## Ir4PdB4 [P-1]
r2SCAN meta-GGA results
volume-specific absorption cross-section σ_abs/V of a small sphere in H₂O (400–700 nm): 14 μm²/μm³
volume-specific absorption cross-section σ_abs/V of a small sphere in H₂O (700–1350 nm): 6.0 μm²/μm³

## Ba2Pd6GaGe [C2/m]
r2SCAN meta-GGA results
barium 5d density of states at the Fermi energy per eV per barium atom: 0.22
palladium 4d density of states at the Fermi energy per eV per palladium atom: 0.19
gallium 4s density of states at the Fermi energy per eV per gallium atom: 0.032
gallium 4p density of states at the Fermi energy per eV per gallium atom: 0.48
germanium 4s density of states at the Fermi energy per eV per germanium atom: 0.029
germanium 4p density of states at the Fermi energy per eV per germanium atom: 0.74

## Pu3GeC [P63/mmc]
r2SCAN meta-GGA results
number of 6d electrons per plutonium atom in filled states: 2.1
number of 5f electrons per plutonium atom in filled states: 5.3
occupied Pu 5f band centre relative to EF: -1.31 eV
number of 4s electrons per germanium atom in filled states: 1.2
occupied Ge 4s band centre relative to EF: -8.09 eV
number of 4p electrons per germanium atom in filled states: 2.6

## LiMgVF6 [P42nm]
HSE06 hybrid DFT results
calculated Eg (direct): 3.71 eV